We ran r²SCAN on thortveitite-type Sc2Ge2O7 (C2/m) and found that its crystallographic density Dx is 4.20 g cm⁻³, its energy relative to the most stable decomposition products is 11 meV atom⁻¹ and its atomization energy per atom is 6.01 eV atom⁻¹.
We ran r2SCAN+rVV10 on tetragonal ThCaGeTe (P4/mmm) and found that its atomic volume is 30 Å³/atom.
When rhombohedral CaSb2Te4 (R-3m) is calculated with r2SCAN+rVV10, the K0 is 32 GPa.
We ran r²SCAN on Ta2N3 (P-3m1) and found that its formation energy is -1.0 eV atom⁻¹.
We ran r²SCAN on LaPt12Cu21Zn2 (R-3) and found that its atomic volume is 14 Å³/atom.
We ran r²SCAN on monoclinic GaZn2PN4 (Pc) and found that its formation energy is -0.6 eV atom⁻¹.
When the (0 1 0) surface of orthorhombic IrRuTiHf (Cmcm) (sites: 2) is calculated with RPA, on RPBE's structures, the ΔE_ads of CO at the RPA level is -1.22 eV.
When the (1 0 1) surface of rammelsbergite (NiAs2) is calculated with r²SCAN, the adsorption energy of the undissociated H2S molecule with the r²SCAN meta-GGA is -0.12 eV.